compound & space group & method & Slack-model lattice thermal conductivity κ_L at room temperature [W/m·K] \\
\hline
LiGaSi2N4 & I-4 & Slack's formula on r2SCAN's elastic constants & 43.9 \\